Calculated properties

Ca2ZrO4 in Pbam, #55, H dopant on an O site (5-fold site), substitution level 1/16 / BEEF-vdW / energy of substitution: 6.10 eV
Y5Au4Al in P4/mmm, (110) surface, 5.0 Å film / DFT-PBEsol / calculated VBM–CBM gap: 0.00 eV
SrPtZn in P6_3/mmc, #194, (11-20) slab, 4.3 Å thick film / AM05 / calculated VBM–CBM gap: 0.00 eV
BaIrGeO6 in P312, #149, (11-20) slab, 5.1 Å thick film / hybrid DFT (HSE06) (remark: not the ground state) / largest local magnetic moment (spin contribution): 0.357 μB
TaMnCoGa in F-43m, Fe substituting for Co, 1 in 8 / DFT (r2SCAN) / lattice constant a: 5.899 Å / average of the 8 shortest interatomic distances from the doping site: 2.541 Å / ΔV/V (per-atom volumes): 0.045 %
NiTi in I4/mmm / DFT (r2SCAN) / formation energy per atom: -0.36 eV/atom [experiment: NiTi (phase not stated): formation enthalpy = -15.9 kcal/mol (298 K)]
Pt6PdSn in P4/mmm, Cd substituting for Sn, 1 in 4 / DFT (LDA) / density of states N(E) averaged over approximately E_F ± 0.4 eV: 1.055 states/eV per atom
VMnIrNi in Pmmm, Fe substituting for V, 1 in 8 / DFT-PBEsol (remark: doubtful) / density of states N(E) averaged over approximately E_F ± 0.4 eV: 0.895 states/eV per atom / spin polarisation near the Fermi level: 6.22 % / total spin magnetic moment of the cell: 13.96 μB / largest local magnetic moment (spin contribution): 2.335 μB
In2Ga5P3Sb4 in P1, Si substituting for Ga (site 3 of 5), 1 in 15 / DFT-PBEsol (remark: doubtful) / energy of substitution: 1.06 eV
AcHO2 in P21/m / TPSS (remark: doubtful: it includes the strain energy of another functional's geometry) / formation energy per atom: -2.54 eV/atom
MgCd3Te4 in Pm, In substituting for Cd (site 3 of 3), 1 in 12 / DFT (r2SCAN) (remark: doubtful: the moment doesn't fit the electron count, so bands are partly filled on this k-mesh) / total spin magnetic moment of the cell: 0.750 μB / largest local magnetic moment (spin contribution): 0.186 μB
Cs3KNa4Se2Te2 in I4mm / PET-OMat-S (machine-learned potential) / formation energy per atom: -1.06 eV/atom
Zr2ZnIn in I4/mmm, #139 / DFT (r2SCAN) / volume per atom: 20.2 Å3/atom
ZnNbF6 in R-3 / DFT (r2SCAN) / formation energy per atom: -2.93 eV/atom
Zn2Mo3O8 in P6_3mc, #186, Mn dopant on a Zn site (6-fold site), substitution level 1/4 / hybrid DFT (HSE06) / total spin magnetic moment of the cell: 5 μB / largest local magnetic moment (spin contribution): 4.375 μB
Pt4NiAu in P4/mmm, #123 / PET-OMat-S (machine-learned potential) / G_VRH: 53.26 GPa / Hill-averaged Young's modulus: 147.3 GPa / elastic stiffness c11: 314.4 GPa / elastic stiffness c12: 148.9 GPa / elastic stiffness c13: 183.5 GPa / elastic stiffness c33: 238.6 GPa
VCu3O6 in Cmc2_1, #36 / hybrid DFT (HSE06) / largest local magnetic moment (spin contribution): 0.767 μB
AuCoO2 in P63/mmc, neutral Co vacancy, 32-atom cell / PBEsol+SOC (remark: doubtful: the moment doesn't fit the electron count, so bands are partly filled on this k-mesh) / total spin magnetic moment of the cell: 2.454 μB / largest local magnetic moment (spin contribution): 0.418 μB / maximum magnitude of the site-projected orbital moment: 0.040 μB
HfPt3Pd4 in Immm, #71 / SevenNet-l3i5 (machine-learned potential) (remark: without LO-TO splitting) / ω_max(Γ): 178 cm⁻¹
β-ZrSi in Cmcm / r²SCAN+rVV10 / density of states N(E) averaged over approximately E_F ± 0.4 eV: 0.316 states/eV per atom
Hf6In5Sb in Cmmm, #65 / hybrid DFT (HSE06) / density of states N(E) averaged over approximately E_F ± 0.4 eV: 0.465 states/eV per atom
La4Cu2O in I4/mmm, (100) surface, 4.9 Å film / r²SCAN+rVV10 / density of states N(E) averaged over approximately E_F ± 0.2 eV: 1.176 states/eV per atom
Hf2RhNiCu2Al2 in P-4m2, #115, Pd dopant on a Rh site, substitution level 1/4 / vdW-DF3-opt2 / density of states N(E) averaged over approximately E_F ± 0.4 eV: 0.494 states/eV per atom
InAl3As3Sb in Cm, #8 / DFT (r2SCAN) / formation energy per atom: -0.47 eV/atom
CrIr2 in Cmcm, #63 / hybrid DFT (HSE06) (remark: doubtful: it includes the strain energy of another functional's geometry) / formation energy per atom: 0.20 eV/atom
Pb3O4 in Pbam, Be substituting for O (3-fold site), 1 in 16 / hybrid DFT (HSE06) / lattice constant a: 7.005 Å / b: 10.15 Å / length of lattice vector c: 3.470 Å / average of the 3 shortest interatomic distances from the doping site: 2.614 Å / ΔV/V (per-atom volumes): 0.851 %
Np2Pd2In in P4/mbm, #127, (100) slab, 7.5 Å thick film / DFT (LDA) (remark: not the ground state) / surface energy: 1.68 J m⁻²
Ti2In in I4/mmm, #139, Zn dopant on an In site, substitution level 1/9 / DFT-PBEsol / energy of substitution: 0.26 eV
MnPt7 in I4/mmm, neutral Pt vacancy (site 1 of 3), 32-atom cell / DFT (r2SCAN) / density of states N(E) averaged over approximately E_F ± 0.4 eV: 0.976 states/eV per atom / spin polarisation near the Fermi level: -1.02 % / largest local magnetic moment (spin contribution): 4.267 μB
Ca2Ru3O8 in C2/m / DFT (r2SCAN) / volume per atom: 12.4 Å3/atom
ScSeCl in Pmmn, #59, two-dimensional (2D) nanosheet, 1L nanosheet / DFT (r2SCAN) (remark: doubtful: it includes the strain energy of another functional's geometry) / formation energy per atom: -2.17 eV/atom
La3Cu4Al2In2 in Fmm2 / DFT (r2SCAN) / density of states N(E) averaged over approximately E_F ± 0.4 eV: 0.424 states/eV per atom